{"compound": "am-SiO2 with a surface concentration of 4.1 Si-CH3 moieties per nm²", "system": "O atom (bonded to C and Hf; one of 3 alike) of intact adsorbed Hf(OMe)4, coverage 0.69 per nm²", "method": "r2SCAN+rVV10", "remark": "one small patch, and a learned potential made the glass", "O–C bond length [angstrom]": 1.40, "O–Hf bond length [angstrom]": 1.91, "Δz above the uppermost heavy atom of the adsorbate-free surface [angstrom]": 0.0}
{"compound": "sinoite (disilicon dinitride oxide)", "system": "Ti replacing Si (Ti_Si), charge -1, spin 1/2, about C1 symmetry, nucleus: Ti with 1 O at 1.84 Å and 3 N at 1.95 to 1.97 Å, part of the defect and with the most spin", "method": "PBEsol on HSE06 geometries", "remark": "transition-metal guests' couplings missed their lab check; the orbital term is left out, and may be large", "titanium-47 axial hyperfine parameter b, defined by A∥ = a + 2b [MHz]": 13.9}
{"compound": "shorted SrRuO3(001)/BaTiO3(001)/SrRuO3(001) MFM stack (tetragonal P4mm ferroelectric, SrO electrode termination)", "system": "21 cation planes thick, ending in TiO2, cubic perovskite SrRuO3 strained to fit the film, abrupt single-domain model, planes counted from the interface that the polarization points away from", "method": "r2SCAN+rVV10", "remark": "not checked against measurements", "LDOS at EF (cation plane 13) [per eV per cation]": 1.3e-06, "LDOS at EF (cation plane 14) [per eV per cation]": 1.1e-07, "LDOS at EF (cation plane 15) [per eV per cation]": 1.9e-05, "LDOS at EF (cation plane 16) [per eV per cation]": 1.7e-06, "LDOS at EF (cation plane 17) [per eV per cation]": 0.00028, "LDOS at EF (cation plane 18) [per eV per cation]": 3e-05}
{"compound": "layer of SiH adsorbates on the mixed Sc–Si termination of ScSi(010) (axis convention c < a < b)", "system": "1.16 nm² cell", "method": "rev-vdW-DF2", "remark": "not checked against measurements; the program warned about an electronic state", "integral formation energy per adsorbate at 12.0 nm⁻², SiH4(g)/H2(g) references [eV]": -0.20, "integral formation energy per adsorbate at 13.8 nm⁻², SiH4(g)/H2(g) references [eV]": -0.09}
{"compound": "α-AlF3(01-12) with a single AlF3 ad-unit", "system": "reaction Al* + 3 F* + HBr(g) → AlF2Br(g) + HF(g) at the added Al atom (originally bonded to 5 F), 1.92 nm² cell", "method": "rev-vdW-DF2//r2SCAN+rVV10", "remark": "r2SCAN+rVV10 missed its lab check on which materials etch", "total reaction energy per atom removed [eV]": 3.10}
{"compound": "(2×1)-reconstructed Si(100) carrying one H on every dimer atom", "system": "etch step F2(g) → F (on a further Si and a further Si) + F (on its neighbour Si), with the surface's Si-Si parted (the first reaction of F2 near the Si-Si back bond of (*Ge)(*Si)(*SiH)SiH; Ge in place of one of the site's Si neighbours), 1.18 nm² cell", "method": "r2SCAN+rVV10", "remark": "not checked against measurements", "reaction energy from the separated reactants to the product [eV]": -5.60}
{"compound": "vacant O site in amorphous In–Zn oxide (In:Zn = 1:5)", "system": "150-atom sample no. 5", "method": "r2SCAN", "remark": "a learned potential made the glass; not checked against measurements", "mean energy over all O sites relative to the most stable form found, charge +2, each only locally relaxed [eV]": 1.47, "standard deviation of the energy over all O sites at charge +2, each only locally relaxed [eV]": 0.47}
{"compound": "aqueous cleavage of the Sb-O bond of Sb(OH)2-OSb(OH)2 (a cluster model of the native oxide of a III-V compound of Sb) by H3PO4", "system": "3 further explicit waters, etchant at 1 mol/L, associative path", "method": "ωB97M-V/SMD//B3LYP-D4", "remark": "this method missed its lab check; the change with temperature is unreliable", "ΔG‡(80 °C, largest rise from reactants or any earlier minimum) [kJ mol⁻¹]": 37.7, "decadic logarithm of the Eyring–Polanyi rate per bond in s⁻¹ at 80 °C with etchant at 1 mol dm⁻³": 7.3, "ΔG‡(160 °C, largest rise from reactants or any earlier minimum) [kJ mol⁻¹]": 56.7, "decadic logarithm of the Eyring–Polanyi rate per bond in s⁻¹ at 160 °C with etchant at 1 mol dm⁻³": 6.1}
{"compound": "Pt(111) with 0.9 Cl per nm² on its terrace", "system": "etch step *PtCl3 + *Cl → PtCl4(g) (the Pt is an adatom, and takes Cl from the terrace), 1.07 nm² cell", "method": "r2SCAN+rVV10", "remark": "not checked against measurements; its electronic state is in doubt", "forward activation energy [eV]": 0.56, "barrier for the reverse step, starting from the adsorbed products [eV]": 0.48}
{"compound": "Σ17 (530)[001] symmetric tilt grain boundary in bcc W", "method": "r2SCAN + Landauer transport", "remark": "this method missed its lab check; may not be converged", "resistance–area product (RA) [fΩ m²]": 1.54, "mean reflection coefficient for electrons [%]": 56.5, "specific Landauer conductance (per unit area) [×10¹⁵ S/m²]": 0.3659}
{"compound": "dissociation of an isolated GeBr2I2 molecule into GeBr2I and I⁻ upon capture of a free electron", "method": "r2SCAN-D4//ωB97X-D3(BJ)", "remark": "not checked against measurements", "thermodynamic energy threshold E_thr at 0 K [eV]": -0.75}
{"compound": "gas-phase dissociative electron attachment e⁻ + Ta(OEt) → Ta⁻ + OEt", "method": "PBE0-D3(BJ)//ωB97X-D3(BJ)", "remark": "not checked against measurements; an atom's spin-orbit lowering may be too small; a structure keeps a stray imaginary mode", "thermodynamic energy threshold E_thr at 0 K [eV]": 4.12}